DFT results

[LAK with a full core hole on r²SCAN geometries] amorphous Ga-Zn-O with Ga:Zn = 5:1, O atom (neighbours Ga at 1.87 Å (which has 4 O), Ga at 1.96 Å (5 O), Ga at 2.00 Å (4 O), Ga at 2.25 Å (5 O); 2.92 Å from the defect) at an O vacancy (charge +2; the missing O was bonded to 3 Ga; nearest metals Ga at 2.3 Å, Ga at 2.3 Å, Ga at 2.9 Å, Ga at 3.0 Å and Zn at 3.3 Å) (remark: such values missed their lab check; a learned potential made the glass; includes a lasting rearrangement of the glass): shift of the onset of the O K-edge absorption (relative to the same atom without the defect) = -0.92 eV, shift of the centroid of the O K-edge absorption (relative to the same atom without the defect) = 0.05 eV
[LAK with a full core hole on r²SCAN geometries] amorphous In-Zn-O with In:Zn = 5:1, O atom (of a hydroxyl; neighbours In at 2.18 Å (which has 6 O), In at 2.29 Å (6 O), In at 2.56 Å (6 O); H at 0.975 Å; 0.97 Å from the defect) at interstitial H (charge +1; as a hydroxyl; nearest metals Zn at 2.5 Å, In at 2.6 Å, In at 2.7 Å, In at 2.9 Å and In at 3.1 Å) (remark: such values missed their lab check; a learned potential made the glass): shift of the onset of the O K-edge absorption (relative to the same atom without the defect) = 2.05 eV, shift of the centroid of the O K-edge absorption (relative to the same atom without the defect) = 0.95 eV
[r²SCAN with a full core hole] underdense amorphous InGaZnO4 of density 5.24 g/cm³, O atom (of a hydroxyl; neighbours In at 2.17 Å (which has 6 O), In at 2.17 Å (6 O); H at 0.973 Å; 0.97 Å from the defect) at interstitial H (charge +1; as a hydroxyl; nearest metals In at 2.4 Å, In at 2.6 Å, Ga at 2.9 Å, Ga at 3.0 Å and Zn at 3.2 Å) (remark: such values missed their lab check; a learned potential made the glass): shift of the onset of the O K-edge absorption (relative to the same atom without the defect) = 1.91 eV, shift of the centroid of the O K-edge absorption (relative to the same atom without the defect) = 0.59 eV
[LAK with a full core hole on r²SCAN geometries] amorphous In-Ga-Zn oxide (In:Ga:Zn = 1:4:1), O atom (neighbours Ga at 1.86 Å (which has 4 O), Ga at 1.87 Å (4 O), Zn at 2.32 Å (5 O), In at 2.42 Å (4 O); 3.23 Å from the defect) at an O vacancy (charge 0; the missing O was bonded to 1 In and 1 Ga; nearest metals Ga at 1.6 Å, In at 1.7 Å, Ga at 2.8 Å, Zn at 3.0 Å and Ga at 3.7 Å) (remark: such values missed their lab check; a learned potential made the glass): shift of the onset of the O K-edge absorption (relative to the same atom without the defect) = -0.34 eV, shift of the centroid of the O K-edge absorption (relative to the same atom without the defect) = 0.05 eV